Computed values

r²SCAN run on CaZn2O3 (Imm2) finished: computed Eg = 1.43 eV
r2SCAN+rVV10 run on Co2FeRuS5 (I-4) finished: computed Eg = 0.00 eV
r2SCAN+rVV10 run on V3Si4O10F2 (#12) finished: computed Eg = 2.03 eV
HSE run on YBO3 (#62) finished: computed Eg = 6.67 eV
GW (G0W0 from HSE06) run on As16O41 (#5), start: HSE06 finished: computed Eg = 4.55 eV
HSE run on Sc2IrO5 (C2/c) finished: computed Eg = 1.57 eV
r2SCAN+rVV10 run on Sn3CdAs2 (#156) finished: computed Eg = 0.00 eV
r2SCAN+rVV10 run on AuSrSb (#187) finished: computed Eg = 0.00 eV
r²SCAN run on Pd2HfO6 (C2/m) finished: computed Eg = 0.94 eV
r2SCAN+rVV10 run on Sn2AuSiAs3 (#8) finished: computed Eg = 0.00 eV
r²SCAN run on Fe2BaO3 (#141) finished: computed Eg = 0.41 eV
HSE run on VNbS4 (#51) finished: computed Eg = 0.95 eV
r2SCANh run on Ti3V10O16 (R-3m) finished: computed Eg = 1.42 eV
r2SCANh run on Ti2Pd3Mg2O12 (#2) finished: computed Eg = 2.68 eV
HSE run on CrIn3Mg2S8 (#166) finished: computed Eg = 2.58 eV
HSE run on AgLi2F6 (#2) finished: computed Eg = 3.11 eV
HSE run on AlVN2 (P63/mmc) finished: computed Eg = 1.29 eV
DD-RSH-CAM with spin-orbit coupling run on Zn2SeS (#122) finished: computed Eg = 3.47 eV
r2SCAN+U run on LiWO2 (C2/c) finished: computed Eg = 2.71 eV
G0W0 with spin-orbit coupling run on AlGeTe (#166) finished: computed Eg = 1.32 eV
r²SCAN run on Mn2Ge (#129) finished: computed Eg = 0.00 eV
r²SCAN run on BeMgO2 (#29) finished: computed Eg = 4.95 eV
r2SCAN+rVV10 run on La2O2Se (#139) finished: computed Eg = 2.94 eV
HSE run on InLa3O6 (#14) finished: computed Eg = 5.48 eV